{"formula": "antifluorite K2O", "xc": "DFT (r2SCAN)", "a-axis lattice thermal conductivity at room temperature (r2SCAN, phonon BTE) [W/m·K]": 3.88, "κph(300 K) parallel to b from the Peierls–Boltzmann equation at the r²SCAN level [W/m·K]": 3.88, "κph ∥ c (300 K, BTE, r2SCAN) [W/m·K]": 3.88, "MFP below which phonons contribute 50% of κ_lat at room temperature (r²SCAN, BTE) [nm]": 10.2, "isotope-pure κph at room temperature, averaged over directions (BTE, r2SCAN) [W/m·K]": 3.89, "τ_4ph⁻¹/τ_tot⁻¹ for heat-carrying modes (r2SCAN-BTE, T = 300 K) [%]": 15.6}
{"formula": "kesterite SnZnAg2Te4", "xc": "r²SCAN+rVV10", "a-axis lattice thermal conductivity at room temperature (r2SCAN, phonon BTE) [W/m·K]": 1.48, "κph(300 K) parallel to b from the Peierls–Boltzmann equation at the r²SCAN level [W/m·K]": 1.48, "κph ∥ c (300 K, BTE, r2SCAN) [W/m·K]": 1.41, "MFP below which phonons contribute 50% of κ_lat at room temperature (r²SCAN, BTE) [nm]": 63.4, "isotope-pure κph at room temperature, averaged over directions (BTE, r2SCAN) [W/m·K]": 1.46, "r2SCAN+rVV10 four-phonon scattering fraction for heat-carrying modes at room temperature [%]": 29.6}
{"formula": "Sr3Ga3TaSi2O14", "sg": "P321", "xc": "DFT (r2SCAN)", "a-axis lattice thermal conductivity at room temperature (r2SCAN, phonon BTE) [W/m·K]": 1.41, "κph(300 K) parallel to b from the Peierls–Boltzmann equation at the r²SCAN level [W/m·K]": 1.41, "κph ∥ c (300 K, BTE, r2SCAN) [W/m·K]": 2.31, "MFP below which phonons contribute 50% of κ_lat at room temperature (r²SCAN, BTE) [nm]": 11.3, "isotope-pure κph at room temperature, averaged over directions (BTE, r2SCAN) [W/m·K]": 1.72, "τ_4ph⁻¹/τ_tot⁻¹ for heat-carrying modes (r2SCAN-BTE, T = 300 K) [%]": 15.0}
{"formula": "SiSeS", "sg": "P21/c", "xc": "r²SCAN+D4", "a-axis lattice thermal conductivity at room temperature (r2SCAN, phonon BTE) [W/m·K]": 1.17, "κph(300 K) parallel to b from the Peierls–Boltzmann equation at the r²SCAN level [W/m·K]": 2.96, "κph ∥ c (300 K, BTE, r2SCAN) [W/m·K]": 5.98, "τ_4ph⁻¹/τ_tot⁻¹ for heat-carrying modes (r2SCAN-BTE, T = 300 K) [%]": 14.6, "MFP below which phonons contribute 50% of κ_lat at room temperature (r²SCAN, BTE) [nm]": 21.2, "isotope-pure κph at room temperature, averaged over directions (BTE, r2SCAN) [W/m·K]": 3.32}
{"formula": "AlGeP", "sg": "P3m1, No. 156", "xc": "DFT (r2SCAN)", "a-axis lattice thermal conductivity at room temperature (r2SCAN, phonon BTE) [W/m·K]": 54.84, "κph(300 K) parallel to b from the Peierls–Boltzmann equation at the r²SCAN level [W/m·K]": 54.84, "κph ∥ c (300 K, BTE, r2SCAN) [W/m·K]": 30.69, "MFP below which phonons contribute 50% of κ_lat at room temperature (r²SCAN, BTE) [nm]": 157.1, "isotope-pure κph at room temperature, averaged over directions (BTE, r2SCAN) [W/m·K]": 50.63, "τ_4ph⁻¹/τ_tot⁻¹ for heat-carrying modes (r2SCAN-BTE, T = 300 K) [%]": 7.0}
{"formula": "NaGdTi2O6 (sodium gadolinium titanium oxide)", "sg": "Pmn21, No. 31", "xc": "DFT (r2SCAN)", "remark": "without scattering by spins", "a-axis lattice thermal conductivity at room temperature (r2SCAN, phonon BTE) [W/m·K]": 4.03, "κph(300 K) parallel to b from the Peierls–Boltzmann equation at the r²SCAN level [W/m·K]": 2.99, "κph ∥ c (300 K, BTE, r2SCAN) [W/m·K]": 3.21, "isotope-pure κph at room temperature, averaged over directions (BTE, r2SCAN) [W/m·K]": 3.43, "maximum directional lattice thermal conductivity at room temperature from the Boltzmann transport equation with r2SCAN [W/m·K]": 4.03}
{"formula": "Zn2AsI", "sg": "I-42d", "xc": "DFT (r2SCAN)", "a-axis lattice thermal conductivity at room temperature (r2SCAN, phonon BTE) [W/m·K]": 0.83, "κph(300 K) parallel to b from the Peierls–Boltzmann equation at the r²SCAN level [W/m·K]": 0.83, "κph ∥ c (300 K, BTE, r2SCAN) [W/m·K]": 0.98, "MFP below which phonons contribute 50% of κ_lat at room temperature (r²SCAN, BTE) [nm]": 9.3, "isotope-pure κph at room temperature, averaged over directions (BTE, r2SCAN) [W/m·K]": 0.88, "τ_4ph⁻¹/τ_tot⁻¹ for heat-carrying modes (r2SCAN-BTE, T = 300 K) [%]": 23.9}
{"formula": "CdO (cadmium oxide)", "sg": "Fm-3m, No. 225", "xc": "DFT (r2SCAN)", "remark": "without scattering by electrons", "a-axis lattice thermal conductivity at room temperature (r2SCAN, phonon BTE) [W/m·K]": 11.67, "κph(300 K) parallel to b from the Peierls–Boltzmann equation at the r²SCAN level [W/m·K]": 11.67, "κph ∥ c (300 K, BTE, r2SCAN) [W/m·K]": 11.67, "isotope-pure κph at room temperature, averaged over directions (BTE, r2SCAN) [W/m·K]": 11.87, "maximum directional lattice thermal conductivity at room temperature from the Boltzmann transport equation with r2SCAN [W/m·K]": 11.67}
{"formula": "InGa2AlO6", "sg": "C2/c", "xc": "DFT (r2SCAN)", "a-axis lattice thermal conductivity at room temperature (r2SCAN, phonon BTE) [W/m·K]": 10.37, "κph(300 K) parallel to b from the Peierls–Boltzmann equation at the r²SCAN level [W/m·K]": 12.37, "κph ∥ c (300 K, BTE, r2SCAN) [W/m·K]": 16.63, "MFP below which phonons contribute 50% of κ_lat at room temperature (r²SCAN, BTE) [nm]": 118.2, "isotope-pure κph at room temperature, averaged over directions (BTE, r2SCAN) [W/m·K]": 13.25, "τ_4ph⁻¹/τ_tot⁻¹ for heat-carrying modes (r2SCAN-BTE, T = 300 K) [%]": 4.0}
{"formula": "MnSr2SbO6", "sg": "I4/m, No. 87", "xc": "DFT (r2SCAN)", "remark": "without scattering by spins", "a-axis lattice thermal conductivity at room temperature (r2SCAN, phonon BTE) [W/m·K]": 4.73, "κph(300 K) parallel to b from the Peierls–Boltzmann equation at the r²SCAN level [W/m·K]": 4.73, "κph ∥ c (300 K, BTE, r2SCAN) [W/m·K]": 3.92, "isotope-pure κph at room temperature, averaged over directions (BTE, r2SCAN) [W/m·K]": 4.47, "maximum directional lattice thermal conductivity at room temperature from the Boltzmann transport equation with r2SCAN [W/m·K]": 4.73}
{"formula": "GaLaOSe2", "sg": "Pca21, No. 29", "xc": "DFT (r2SCAN)", "a-axis lattice thermal conductivity at room temperature (r2SCAN, phonon BTE) [W/m·K]": 4.47, "κph(300 K) parallel to b from the Peierls–Boltzmann equation at the r²SCAN level [W/m·K]": 2.06, "κph ∥ c (300 K, BTE, r2SCAN) [W/m·K]": 5.25, "MFP below which phonons contribute 50% of κ_lat at room temperature (r²SCAN, BTE) [nm]": 31.7, "isotope-pure κph at room temperature, averaged over directions (BTE, r2SCAN) [W/m·K]": 3.99, "τ_4ph⁻¹/τ_tot⁻¹ for heat-carrying modes (r2SCAN-BTE, T = 300 K) [%]": 6.4}
{"formula": "Ga2BiAs (gallium bismuth arsenide)", "sg": "I-42d, No. 122", "xc": "r²SCAN+rVV10", "remark": "without scattering by electrons", "a-axis lattice thermal conductivity at room temperature (r2SCAN, phonon BTE) [W/m·K]": 11.43, "κph(300 K) parallel to b from the Peierls–Boltzmann equation at the r²SCAN level [W/m·K]": 11.43, "κph ∥ c (300 K, BTE, r2SCAN) [W/m·K]": 10.29, "isotope-pure κph at room temperature, averaged over directions (BTE, r2SCAN) [W/m·K]": 11.10, "maximum directional lattice thermal conductivity at room temperature from the Boltzmann transport equation with r2SCAN [W/m·K]": 11.43}
{"formula": "Ba5Ta4O15 (barium tantalum oxide)", "sg": "P-3m1, No. 164", "xc": "DFT (r2SCAN)", "a-axis lattice thermal conductivity at room temperature (r2SCAN, phonon BTE) [W/m·K]": 3.87, "κph(300 K) parallel to b from the Peierls–Boltzmann equation at the r²SCAN level [W/m·K]": 3.87, "κph ∥ c (300 K, BTE, r2SCAN) [W/m·K]": 2.39, "MFP below which phonons contribute 50% of κ_lat at room temperature (r²SCAN, BTE) [nm]": 13.6, "isotope-pure κph at room temperature, averaged over directions (BTE, r2SCAN) [W/m·K]": 3.39, "τ_4ph⁻¹/τ_tot⁻¹ for heat-carrying modes (r2SCAN-BTE, T = 300 K) [%]": 7.5}
{"formula": "PbS2 (lead sulfide)", "sg": "P-3m1, No. 164", "xc": "r²SCAN+rVV10", "a-axis lattice thermal conductivity at room temperature (r2SCAN, phonon BTE) [W/m·K]": 5.51, "κph(300 K) parallel to b from the Peierls–Boltzmann equation at the r²SCAN level [W/m·K]": 5.51, "κph ∥ c (300 K, BTE, r2SCAN) [W/m·K]": 1.26, "MFP below which phonons contribute 50% of κ_lat at room temperature (r²SCAN, BTE) [nm]": 22.8, "isotope-pure κph at room temperature, averaged over directions (BTE, r2SCAN) [W/m·K]": 4.10, "τ_4ph⁻¹/τ_tot⁻¹ for heat-carrying modes (r2SCAN-BTE, T = 300 K) [%]": 7.0}
{"formula": "CuPt-ordered Ga2AsP", "xc": "DFT (r2SCAN)", "a-axis lattice thermal conductivity at room temperature (r2SCAN, phonon BTE) [W/m·K]": 43.32, "κph(300 K) parallel to b from the Peierls–Boltzmann equation at the r²SCAN level [W/m·K]": 43.32, "κph ∥ c (300 K, BTE, r2SCAN) [W/m·K]": 39.36, "MFP below which phonons contribute 50% of κ_lat at room temperature (r²SCAN, BTE) [nm]": 341.9, "isotope-pure κph at room temperature, averaged over directions (BTE, r2SCAN) [W/m·K]": 43.20, "τ_4ph⁻¹/τ_tot⁻¹ for heat-carrying modes (r2SCAN-BTE, T = 300 K) [%]": 8.1, "experiment": "GaP0.5As0.5 (alloy, F-43m): thermal conductivity 14 W/(m K) (polycrystal, 273 K, Te-, Se- or Si-doped, n = 2-4e18 cm-3)"}
{"formula": "Cu4CdZnSn2S8", "sg": "P-42m", "xc": "r²SCAN+rVV10", "a-axis lattice thermal conductivity at room temperature (r2SCAN, phonon BTE) [W/m·K]": 7.45, "κph(300 K) parallel to b from the Peierls–Boltzmann equation at the r²SCAN level [W/m·K]": 7.45, "κph ∥ c (300 K, BTE, r2SCAN) [W/m·K]": 5.74, "MFP below which phonons contribute 50% of κ_lat at room temperature (r²SCAN, BTE) [nm]": 154.9, "isotope-pure κph at room temperature, averaged over directions (BTE, r2SCAN) [W/m·K]": 7.00, "τ_4ph⁻¹/τ_tot⁻¹ for heat-carrying modes (r2SCAN-BTE, T = 300 K) [%]": 23.2}